DFT results

The (11-20) surface plane of C<sub>2</sub>SV<sub>4</sub>Zn (P-6m2) (7.5 Å slab) was studied in PBEsol, where its density of electronic states g(E) within roughly 0.2 eV on either side of the Fermi level equals 0.886 states/eV per atom.
BiGa<sub>2</sub>Sr<sub>5</sub> (I4/mcm) was studied in PET-MAD-S 1.6 (machine-learned potential), where its formation energy equals -0.6 eV per atom.
Within AM05, N<sub>3</sub>Ti<sub>2</sub>Zr (C2/m) is found to have a theoretical electronic band gap of 0.0 eV.
Within SOGGA, Al<sub>3</sub>LaPt<sub>4</sub> (R-3m) is found to have a density of electronic states g(E) within roughly 0.4 eV on either side of the Fermi level of 0.312 states/eV per atom.
A neutral tantalum monovacancy in AlO<sub>6</sub>TaZr (P4<sub>2</sub>nm) (cell size N<sub>atoms</sub> = 36) was studied in r2SCAN, where its total magnetic moment per cell equals 5 μ_B and its largest local magnetic moment (spin contribution) equals 1.078 μ_B.
PtSi<sub>3</sub>Y<sub>2</sub> (P6/mmm) was studied in r²SCAN-L, where its density of electronic states g(E) within roughly 0.4 eV on either side of the Fermi level equals 0.324 states/eV per atom.
Within PBEsol+DMFT, a substitutional titanium impurity at the gallium site in full-Heusler Co<sub>2</sub>FeGa (sublattice concentration 1/8) is found to have a largest screened d-shell local moment in the paramagnetic phase of 2.630 μ_B and a highest instantaneous on-site magnetic moment of the d electrons of 2.817 μ_B.
Within HSE06, a substitutional carbon impurity at the boron site (9-fold site) in B<sub>4</sub>HfNb<sub>2</sub> (Immm) (sublattice concentration 1/20) is found to have a substitution energy E<sub>sub</sub> of 1.8 eV.
Within PBEsol, a substitutional zirconium impurity at the tantalum site in C<sub>7</sub>Hf<sub>2</sub>Ta<sub>2</sub>V<sub>3</sub> (R-3m) (25% Zr doping) is found to have a density of electronic states g(E) within roughly 0.4 eV on either side of the Fermi level of 0.396 states/eV per atom.
A substitutional phosphorus impurity at the oxygen site in C<sub>2</sub>CaCoO<sub>6</sub> (R-3) (sublattice concentration 1/24) was studied in r²SCAN+rVV10, where its total magnetic moment per cell equals 13 μ_B and its largest local magnetic moment (spin contribution) equals 2.680 μ_B.
Within TM, a neutral hafnium monovacancy (13-fold site) in Hf<sub>4</sub>O (R-3) (oxygen-rich, 30 atoms/cell) (remark: doubtful: it includes the strain energy of another functional's geometry) is found to have a ΔE<sub>f</sub> of 2.0 eV.
Within PBEsol, Ge<sub>3</sub>HfTi<sub>4</sub> (I4/mcm) is found to have a density of electronic states g(E) within roughly 0.4 eV on either side of the Fermi level of 0.870 states/eV per atom.